Calculated properties

tetragonal SrTiO3 (space group I4/mcm, no. 140), platinum on the titanium site, charge -1, spin 1/2, about C1 symmetry, nucleus: O with 1 Ti at 1.88 Å, 1 Pt at 2.01 Å and 3 Sr at 2.63 to 2.90 Å, 2.01 Å from the atom with the most spin, mean of 2 alike / HSE06 (remark: some of the distortion may be the host's own) / principal ¹⁷O hyperfine value (smallest in size): -12.1 MHz / principal ¹⁷O hyperfine value (middle in size): -12.1 MHz / principal ¹⁷O hyperfine value (largest in size): -18.4 MHz / core-polarization part of the isotropic ¹⁷O hyperfine coupling: 1.19 MHz
HfSiO4 (space group I41/amd), Si on Hf's site next to a vacancy of Hf, charge 0, spin 1, about C1 symmetry, nucleus: O with 1 Si at 1.70 Å and 1 Hf at 2.37 Å, with the most spin / HSE06 / principal ¹⁷O hyperfine value (smallest in size): 44.7 MHz / principal ¹⁷O hyperfine value (middle in size): 45.8 MHz / principal ¹⁷O hyperfine value (largest in size): -151 MHz / core-polarization part of the isotropic ¹⁷O hyperfine coupling: 54.9 MHz
periclase (MgO), technetium on the magnesium site, charge +1, spin 1, about D4h symmetry, nucleus: O with 1 Tc at 2.12 Å and 5 Mg at 2.12 Å, 2.12 Å from the atom with the most spin, mean of 4 alike / HSE06 / principal ¹⁷O hyperfine value (smallest in size): 2.46 MHz / principal ¹⁷O hyperfine value (middle in size): 3.44 MHz / principal ¹⁷O hyperfine value (largest in size): -6.52 MHz / core-polarization part of the isotropic ¹⁷O hyperfine coupling: 1.29 MHz
polar orthorhombic HfO2 (space group Pca21, no. 29), scandium on the hafnium site next to tantalum on the hafnium site, charge +1, spin 1/2, about C1 symmetry, nucleus: O with 1 Sc at 2.15 Å and 2 Hf at 2.24 Å, with the most spin / HSE06 (remark: the electron may be partly the host's own) / principal ¹⁷O hyperfine value (smallest in size): 74.3 MHz / principal ¹⁷O hyperfine value (middle in size): 75.3 MHz / principal ¹⁷O hyperfine value (largest in size): -292 MHz / core-polarization part of the isotropic ¹⁷O hyperfine coupling: 104 MHz
monoclinic ZrO2 (space group P21/c, no. 14), niobium on the zirconium site, charge 0, spin 1/2, about C1 symmetry, nucleus: O with 3 Zr at 2.16 to 2.28 Å and 1 Nb at 2.17 Å, 2.17 Å from the atom with the most spin / HSE06 / principal ¹⁷O hyperfine value (smallest in size): 4.85 MHz / principal ¹⁷O hyperfine value (middle in size): 5.71 MHz / principal ¹⁷O hyperfine value (largest in size): -5.90 MHz / core-polarization part of the isotropic ¹⁷O hyperfine coupling: 1.51 MHz
zircon (ZrSiO4), oxygen divacancy, charge +1, spin 1/2, about C2v symmetry, nucleus: O with 1 Si at 1.63 Å and 2 Zr at 2.16 to 2.24 Å, 3.52 Å from the atom with the most spin, mean of 4 alike / HSE06 / principal ¹⁷O hyperfine value (smallest in size): -1.38 MHz / principal ¹⁷O hyperfine value (middle in size): -1.46 MHz / principal ¹⁷O hyperfine value (largest in size): -5.89 MHz / core-polarization part of the isotropic ¹⁷O hyperfine coupling: 0.99 MHz
corundum (Al2O3), carbon on the aluminum site next to the aluminum vacancy, charge +2, spin 2, about C1 symmetry, nucleus: O with 4 Al at 1.87 to 1.99 Å, 9.97 Å from the atom with the most spin / HSE06 (remark: the ground state is unsure) / principal ¹⁷O hyperfine value (smallest in size): -0.80 MHz / principal ¹⁷O hyperfine value (middle in size): -0.82 MHz / principal ¹⁷O hyperfine value (largest in size): -18.4 MHz / core-polarization part of the isotropic ¹⁷O hyperfine coupling: 4.79 MHz
low quartz (SiO2), gallium on the silicon site next to phosphorus on the silicon site, charge +1, spin 1/2, about C1 symmetry, nucleus: O with 1 Si at 1.69 Å and 1 Ga at 1.92 Å, with the most spin / HSE06 (remark: HSE06, which gave the structure, may spread the hole too far) / principal ¹⁷O hyperfine value (smallest in size): 73.3 MHz / principal ¹⁷O hyperfine value (middle in size): 74.5 MHz / principal ¹⁷O hyperfine value (largest in size): -298 MHz / core-polarization part of the isotropic ¹⁷O hyperfine coupling: 104 MHz
HfZrO4 (space group Pc), La on Zr's site next to Sr on Hf's site, polar orthorhombic phase, Hf and Zr in alternate (001) planes, charge 0, spin 1/2, about C1 symmetry, nucleus: O with 1 Zr at 2.03 Å, 1 Hf at 2.07 Å, 1 O at 2.26 Å and 1 La at 2.59 Å, 2.26 Å from the atom with the most spin / HSE06 (remark: the defect's images may have set the spin's place) / principal ¹⁷O hyperfine value (smallest in size): 19.6 MHz / principal ¹⁷O hyperfine value (middle in size): 20.7 MHz / principal ¹⁷O hyperfine value (largest in size): -187 MHz / core-polarization part of the isotropic ¹⁷O hyperfine coupling: 59.4 MHz
hexagonal La2O3 (space group P-3m1), Si on La's site next to a vacancy of O, charge 0, spin 1/2, on the O site with 4 La at a mean 2.39 Å, about Cs symmetry, nucleus: O with 4 La at 2.33 to 2.43 Å, 2.43 Å from the atom with the most spin, mean of 2 alike / HSE06 (remark: this charge is never the stable one) / principal ¹⁷O hyperfine value (smallest in size): 0.91 MHz / principal ¹⁷O hyperfine value (middle in size): 1.26 MHz / principal ¹⁷O hyperfine value (largest in size): -9.85 MHz / core-polarization part of the isotropic ¹⁷O hyperfine coupling: 2.43 MHz
β-Ga2O3 (space group C2/m, no. 12), beryllium on the gallium site next to sulfur on the oxygen site, charge 0, spin 1/2, on the Ga site with 4 O at a mean 1.84 Å and the O site with 3 Ga at a mean 1.91 Å, about Cs symmetry, nucleus: O with 3 Ga at 1.84 to 1.95 Å, 2.89 Å from the atom with the most spin, mean of 2 alike / HSE06 (remark: this charge is never the stable one) / principal ¹⁷O hyperfine value (smallest in size): -7.10 MHz / principal ¹⁷O hyperfine value (middle in size): -7.50 MHz / principal ¹⁷O hyperfine value (largest in size): -27.9 MHz / core-polarization part of the isotropic ¹⁷O hyperfine coupling: 5.43 MHz
bixbyite In2O3, titanium on the indium site next to zinc on the indium site, charge +1, spin 1/2, on the In site with 6 O at a mean 2.19 Å and the In site with 6 O at a mean 2.19 Å, about C1 symmetry, nucleus: O with 4 In at 2.15 to 2.29 Å, 2.66 Å from the atom with the most spin / HSE06 (remark: a lower, rearranged state exists) / principal ¹⁷O hyperfine value (smallest in size): 2.65 MHz / principal ¹⁷O hyperfine value (middle in size): 3.07 MHz / principal ¹⁷O hyperfine value (largest in size): -44.0 MHz / core-polarization part of the isotropic ¹⁷O hyperfine coupling: 13.4 MHz